First-principles data

With GGA-PBEsol, we obtain for Zr$_{4}$GaPN$_{2}$ (space group P$\bar{6}$m2) an elastic constant C33 of 295.8 GPa, an elastic constant C44 of 131.2 GPa, a Poisson's ratio (Hill average) of 0.241, a longitudinal speed of sound in a polycrystal of 6.823 km/s, a transverse speed of sound in a polycrystal of 3.987 km/s and an elastic Debye temperature of 530.3 K.

Calculations on neutral Cu on the Mg site (Cu$_{\mathrm{Mg}}$) (next to 12 Cu, 1 In and 3 Mg) in Mg$_{3}$Cu$_{8}$In (space group Cm) (vs. pure elements, 36 atoms/cell) with BEEF-vdW (remark: doubtful: it includes the strain energy of another functional's geometry) yield a defect formation energy of 0.57 eV.

Calculations on MnAl$_{5}$ (space group P$\bar{6}$2m) with PBEsol+DMFT yield a largest lasting moment of a d shell in the paramagnet of 0.366 μB, a largest instantaneous moment of a d shell of 2.025 μB and a mass enhancement of the quasiparticles of 1.360.

Calculations on the (001) facet of Co$_{4}$PtNi$_{8}$ (space group C2/m) (10.2 Å thick film) with r2SCAN meta-GGA yield a density of states within about 0.2 eV of the Fermi level of 1.003 states/eV per atom, a spin polarisation near the Fermi level of -66.84 % and a largest spin moment on one atom of 2.192 μB.

Calculations on a neutral Ba vacancy in LiBaSb (space group P63/mmc) (24-atom cell) with HISS (remark: doubtful) yield a net spin moment of the cell of 0.500 μB and a largest spin moment on one atom of 0.139 μB.

With HSE06 hybrid DFT, we obtain for the (100) facet of BaAg$_{2}$Ge$_{2}$ (space group I4/mmm) (6.8 Å thick film) a theoretical band gap of 0.00 eV.

With SevenNet-0 (machine-learned potential), we obtain for LaLu$_{5}$Nb$_{2}$O$_{14}$ (space group C2/m) a bulk modulus of 140 GPa.

With r2SCAN meta-GGA, we obtain for the (11$\bar{2}$0) facet of PdAu$_{2}$ (space group R$\bar{3}$m) (7.1 Å thick film) a mean distance to the nearest neighbour of 2.745 Å, a distance between the film's outermost nuclei of 5.666 Å and a shortest distance between two atoms of 2.670 Å.

Calculations on Sc-site Al (Al$_{\mathrm{Sc}}$) (site 1 of 2) in Sc$_{6}$SnSe$_{5}$ (space group C2/m) (1/24 substitution) with GGA-PBEsol yield a substitution energy of 2.37 eV.

Calculations on Ru-site Ge (Ge$_{\mathrm{Ru}}$) in RuAl$_{6}$ (space group Cmcm) (1/4 substitution) with HSE03+SOC yield a density of states within about 0.4 eV of the Fermi level of 0.328 states/eV per atom.

With GGA-PBEsol, we obtain for O-site As (As$_{\mathrm{O}}$) (3-fold site) in M-type YTaO$_{4}$ (1/16 substitution) (remark: doubtful: differences from other cells or methods may come from unequal k-meshes, smearings or other settings) a largest spin moment on one atom of 0.280 μB.

Calculations on the (11$\bar{2}$0) facet of Sr$_{2}$CuGa (space group R3m) (6.5 Å thick film) with PET-MAD-S 1.6 (machine-learned potential) yield a surface energy of 0.67 J/m2.

With HSE06 hybrid DFT, we obtain for Fe$_{2}$Ga$_{2}$S$_{5}$ (space group P$\bar{3}$m1) (remark: not the ground state) a net moment of 0.89 μB/atom.

With DFT-LDA, we obtain for the (010) facet of MnSnSb$_{2}$O$_{8}$ (space group Cmmm) (6.8 Å thick film) (remark: not the ground state) a net moment of 0.40 μB/atom.

Calculations on Ba$_{3}$CaMg$_{4}$P$_{4}$H$_{4}$ (space group I4mm) with GGA-PBEsol yield a mean electron mass of 0.38 m_e.

Calculations on Si-site Cd (Cd$_{\mathrm{Si}}$) in orthorhombic PtSi (1/16 substitution) with optPBE-vdW yield a substitution energy of 0.23 eV.

Calculations on the (11$\bar{2}$0) facet of CsLiTeCl$_{6}$ (space group P312) (6.6 Å thick film) with DFT-LDA yield an electron affinity of 5.29 eV.

With GW (G0W0 from r2SCAN), we obtain for an isolated sheet of Sb$_{4}$S$_{2}$SeTe$_{3}$ (space group Cm) (1L nanosheet) a theoretical band gap of 1.51 eV.

With r2SCAN+SOC, we obtain for In-site Mg (Mg$_{\mathrm{In}}$) (site 1 of 5) in Ba$_{2}$AgIn$_{7}$ (space group C222) (1/21 substitution) a density of states within about 0.4 eV of the Fermi level of 0.373 states/eV per atom.

With HSE06 hybrid DFT, we obtain for a neutral Al vacancy (V$_{\mathrm{Al}}$) (site 4 of 7) in Al$_{7}$P$_{4}$As$_{3}$ (space group Cm) (vs. pure elements, 42 atoms/cell) a defect formation energy of 5.70 eV.

Calculations on the (110) surface of Rb3CoH6 (space group Fm-3m) (6.0 Å film) with r2SCAN+rVV10 yield an ionization energy of 2.33 eV.

With WC, we obtain for Ga-site Sn (Sn$_{\mathrm{Ga}}$) in CaPtPdGa$_{2}$ (space group I$\bar{4}$m2) (1/10 substitution) a density of states within about 0.4 eV of the Fermi level of 0.499 states/eV per atom.

Calculations on Ba$_{2}$Pt$_{6}$GeAs (space group R$\bar{3}$m) with PET-MAD-S 1.6 (machine-learned potential) yield a bulk modulus of 120 GPa.

Calculations on Pb substituting for Al (site 3 of 3) in InGaAl2P4 (space group P-4m2) (1 in 8) with r2SCAN meta-GGA yield a lattice constant a of 3.971 Å, a lattice constant c of 22.59 Å, a mean distance from the doped site to its 4 nearest neighbours of 2.687 Å and a change in volume per atom of 2.744 %.